| compound | symmetry | functional | formation energy [eV/atom] |
|---|---|---|---|
| VAlO4 | P3121, No. 152 | DFT-PBEsol | -2.64 |